DFT results

[PBE+D3(BJ)] TaMoS4 [Pmmn], two-dimensional crystal, 1-layer: ⟨d_NN⟩ = 2.426 angstrom, z_max − z_min of the atomic positions = 3.131 angstrom, unit cell dimension a = 3.246 angstrom, unit cell dimension b = 5.627 angstrom
[DFT (PBE)] MnFeTe2(11-20) [P-3m1], 4.1 Å thick: ⟨d_NN⟩ = 2.679 angstrom, film thickness t from the outermost nuclear positions = 3.174 angstrom, shortest interatomic contact = 2.671 angstrom
[DFT (PBE)] TiO2 (titanium dioxide) [Pnma], (010) facet, 3.8 Å thick: ⟨d_NN⟩ = 1.823 angstrom, film thickness t from the outermost nuclear positions = 2.352 angstrom, shortest interatomic contact = 1.818 angstrom
[DFT (PBEsol)] ordered In0.5Al0.5As0.5Sb0.5(11-20) [R3m], 7.8 Å thick: ⟨d_NN⟩ = 2.646 angstrom, film thickness t from the outermost nuclear positions = 6.162 angstrom, shortest interatomic contact = 2.458 angstrom